1. O-vacancy defect in low-density a-InGaZnO4 (5.24 g cm⁻³), Δμ = 0 relative to ½O2, E_F = CBM, sample 4 with 168 atoms: DD-PBE0 (remark: a learned potential made the glass; not checked against measurements) formation energy at the most stable site (charge +2) 3.30 eV, formation energy at the most stable site (charge 0) 2.68 eV
2. interstitial H in amorphous Ga-Zn oxide (Ga:Zn = 1:5), mean over samples, Fermi level at the conduction band minimum, against ½H2: HSE06 (remark: a learned potential made the glass; not checked against measurements) formation energy at the most stable site (charge +1) -0.84 eV, formation energy at the most stable site (charge -1, counting only the hydride at -1) 0.27 eV